DFT results

rhombohedral Ge₂Sn₃ in #160 (under biaxial strain of +4.5% in the (0001) plane) was studied in LC-ωPBE, where its calculated minimum vertical band gap equals 2.965 eV, its strain energy equals 59.36 meV per atom and its half-trace of the in-plane stress tensor (compression negative) equals 6.929 GPa.
Within HISS+SOC, Ga4BSb5 in Imm2 is found to have a calculated minimum vertical band gap of 0.775 eV.